Calculated properties

| Compound | Space group | Theory | Result |
|---|---|---|---|
| orthorhombic Ag2Ni2O5 | Fmmm, #69 | r2SCAN+U | average Ag Bader charge 0.92 e; average Ni Bader charge 1.40 e; average O Bader charge -0.93 e |
| MoMnCo21B6 | F-43m | DFT (r2SCAN) | average Mo Bader charge 0.82 e; average Mn Bader charge 0.71 e; average Co Bader charge 0.06 e; average B Bader charge -0.47 e |
| tetragonal Br4Cs2I2Ti | I4/mmm, #139 | r2SCAN+rVV10 | average Cs Bader charge 0.85 e; average Ti Bader charge 1.89 e; average I Bader charge -0.55 e; average Br Bader charge -0.62 e |
| monoclinic Br8Cu3Tl2 | C2/m, #12 | r2SCAN+U+rVV10 | average Tl Bader charge 0.90 e; average Cu Bader charge 0.60 e; average Br Bader charge -0.45 e |
| cubic Mo2NbW | F-43m, #216 | DFT (r2SCAN) | average Nb Bader charge 0.70 e; average W Bader charge -0.53 e; average Mo Bader charge -0.09 e |
| orthorhombic Ag8Ca3Zn3 | Immm, #71 | DFT (r2SCAN) | average Ca Bader charge 1.43 e; average Ag Bader charge -0.54 e; average Zn Bader charge 0.01 e |
| rhombohedral BaInPdSr | R3m, #160 | r2SCAN+rVV10 | average Ba Bader charge 0.95 e; average Sr Bader charge 0.99 e; average Pd Bader charge -1.31 e; average In Bader charge -0.63 e |
| triclinic Cr2MnO6V | P1, #1 | r2SCAN+U | average Mn Bader charge 1.59 e; average Cr Bader charge 1.87 e; average V Bader charge 2.17 e; average O Bader charge -1.25 e |